DFT results

LDA run on Se4SnTi in C2/m, 2D sheet, 2-layer-thick film finished: N(E) within ~0.2 eV of E_F = 0.236 states/eV per atom
r2SCAN+rVV10 run on Mo2W(010) in Cmmm, 13.2 Å thick layer finished: N(E) within ~0.2 eV of E_F = 0.609 states/eV per atom
LDA run on AlB2Fe2(100) in Cmmm, 5.8 Å thick layer finished: N(E) within ~0.2 eV of E_F = 0.889 states/eV per atom, spin polarisation near the Fermi level = -6.06 %, largest local magnetic moment (spin contribution) = 0.761 μ_B
PBE run on Pd2In3 in P-3m1, (10-10) surface, 4.0 Å film finished: N(E) within ~0.2 eV of E_F = 0.840 states/eV per atom
PBEsol run on HfZrRu2Sb2 in R3m, (11-20) surface, 4.4 Å film finished: N(E) within ~0.2 eV of E_F = 0.910 states/eV per atom
r2SCAN run on RuSi3W2Zr3, (010)-oriented film, ~12 Å thick ({10-10} of the parent hexagonal lattice), outermost Si replaced by Pt finished: N(E) within ~0.2 eV of E_F = 0.644 states/eV per atom
SCAN run on BaSi in Cmcm, (001) surface, 10.4 Å film finished: N(E) within ~0.2 eV of E_F = 0.590 states/eV per atom
PBEsol run on ScMnNi2P2 in Pmc21, (010) surface, 20.6 Å film finished: N(E) within ~0.2 eV of E_F = 0.648 states/eV per atom, spin polarisation near the Fermi level = -13.71 %, largest local magnetic moment (spin contribution) = 2.919 μ_B
PBE run on WMoN in I41md finished: N(E) within ~0.2 eV of E_F = 0.623 states/eV per atom
PBE run on δ-HfN(001), 6.8 Å thick layer finished: N(E) within ~0.2 eV of E_F = 0.326 states/eV per atom
PBEsol run on GePt2Si(110) in P4mm, 7.3 Å thick layer finished: N(E) within ~0.2 eV of E_F = 0.272 states/eV per atom
r2SCAN run on L12 HfRh3 finished: N(E) within ~0.2 eV of E_F = 0.809 states/eV per atom, Fermi velocity averaged over the Fermi surface = 4.645 10⁵ m/s
PBE run on C54 Si2Ti(100), 6.0 Å thick layer finished: N(E) within ~0.2 eV of E_F = 0.705 states/eV per atom
RPBE run on Ag(111), 12.0 Å thick layer finished: N(E) within ~0.2 eV of E_F = 0.297 states/eV per atom
PBE run on Ag2Al3, (001)-oriented film, ≈10-Å-thick layer with the outermost Al substituted by Sn, indices in the ordered crystal's lattice basis finished: N(E) within ~0.2 eV of E_F = 0.337 states/eV per atom
LDA run on MnSe in Fm-3m (remark: doubtful) finished: N(E) within ~0.2 eV of E_F = 0.755 states/eV per atom